We ran DFT (PBE) on RuFe (Cmmm, #65) and found that its DOS within ~0.2 eV of E$_{F}$ is 1.282 states/eV per atom, its ⟨v$_{F}$⟩ is 3.885 10⁵ m/s, its spin polarisation near the Fermi level is -2.70 % and its maximum local spin moment is 2.472 μ_B.

When FeCoNi$_{2}$ (Pmma, #51) (+1.6% biaxial strain in the (001) plane, other dimensions held) is calculated with DFT (PBE), the DOS within ~0.2 eV of E$_{F}$ is 0.721 states/eV per atom, the spin polarisation near the Fermi level is -55.08 % and the maximum local spin moment is 2.768 μ_B.